Simulation summary

DFT-PBEsol gives a VWNb2O8(010) slab (space group Cmm2) (6.8 Å slab) (remark: not the ground state; doubtful) a net spin moment of 0.23 μB per atom. PBE0@PBE predicts that a SnHfS4(110) slab (space group I41/a) (8.8 Å slab) has an ionization potential of 6.92 eV. r²SCAN+D3(BJ)-ATM gives MgZn5GaAl3O12 (space group Cm) (remark: doubtful: it includes the strain energy of another functional's geometry) a formation energy of -2.30 eV per atom. MACE-MPA-0 (machine-learned potential) predicts that Ga4AlSb5 (space group Imm2) has an atomic volume of 29.8 Å3/atom. DFT (LDA) predicts that Al3CuNiPt (space group P4mm) (remark: doubtful: it includes the strain energy of another functional's geometry) has a formation energy of -0.63 eV per atom. DFT-PBE gives the neutral point defect Vac_O in TaHgO3 (space group Pm-3m) (supercell size: 40 atoms, reference: pure elements) an energy of formation of 3.50 eV. optB88-vdW gives the neutral point defect C_i in Ti2SiGe (space group P-6m2) (supercell size: 36 atoms, reference: pure elements) (remark: doubtful: it includes the strain energy of another functional's geometry) an energy of formation of 0.30 eV. hybrid DFT (HSE06) predicts that 4H-SiC (space group P63mc) has a calculated widest band gap in the vicinity of the Fermi level of 3.187 eV and a calculated E_LUMO − E_HOMO of 3.187 eV. As measured, SiC (P63mc) has a band gap of 3.26 eV (4H, 300 K). r²SCAN+rVV10 gives the neutral point defect Fe_i in Fe2KS3 (space group Cmcm) (24-atom host supercell) a density of electronic states g(E) within roughly 0.4 eV on either side of the Fermi level of 0.541 states/eV per atom, an electron spin polarization in an energy window around EF of 15.05 %, a cell spin magnetic moment of 21.39 μ_B and a highest spin moment of any atom of 2.453 μ_B. DFT-PBE gives a sheet of InAsS4 (space group P2/m) (2 layers) a work function Φ of 5.99 eV. SCAN gives Au4N3Br2Cl (space group C2) (remark: doubtful: it includes the strain energy of another functional's geometry) a mixing enthalpy with respect to C2 Au4N3Cl3 and C2 Au4N3Br3 of 8.057 meV atom⁻¹. DFT (r2SCAN) gives the (10-11) surface of AlB2-type NbB2 (space group P6/mmm) (4.2 Å film) a density of electronic states g(E) within roughly 0.2 eV on either side of the Fermi level of 0.258 states/eV per atom. DFT (LDA) predicts that MoSiC2 (space group P63mc) has a formation energy of 0.29 eV per atom. DFT-PBE predicts that HfTiO4 (space group P4/nbm) has an atomic volume of 10.6 Å3/atom. DFT-PBEsol predicts that a Pb2SSe(110) slab (space group P4/mmm) (6.0 Å slab) has an ionization potential of 4.38 eV. PBEsol+D3(BJ) predicts that an atomically thin sheet of Bi2Sb2SeTe5 has a calculated widest band gap in the vicinity of the Fermi level of 0.658 eV and a calculated E_LUMO − E_HOMO of 0.658 eV. DFT-PBE predicts that MoNbS2Se2 (space group P3m1) (remark: doubtful) has a density of electronic states g(E) within roughly 0.4 eV on either side of the Fermi level of 0.378 states/eV per atom. DFT (LDA) gives an AlScYN3(100) slab (space group C2/m) (4.8 Å slab) a calculated bandgap of 0.00 eV. WC predicts that a beta-Ga2O3(100) slab (6.0 Å slab) has a calculated min. direct gap of 2.191 eV. Measurements on bulk Ga2O3 (β, C2/m) find a smallest direct gap of 4.9 eV (ARPES). DFT-PBEsol gives the (11-20) surface of NaTaO3 (space group R3c) (8.2 Å film) a surface formation energy of 1.31 J m-2. GFN1-xTB (tight binding) predicts that GaAlP2 (space group P-4m2) has an atomic volume of 21.9 Å3/atom. DFT-PBE gives the (100) surface of IrO2 (space group P42/mnm) (6.8 Å film) a surface formation energy of 1.91 J m-2. r²SCAN+D3(BJ) predicts that a monoclinic NaOH(010) slab (8.4 Å slab) (remark: doubtful: it includes the strain energy of another functional's geometry) has a surface formation energy of 0.66 J m-2. DFT-PBE predicts that an AlNiMn(11-20) slab (space group P63/mmc) (6.2 Å slab) has a work function Φ of 4.71 eV.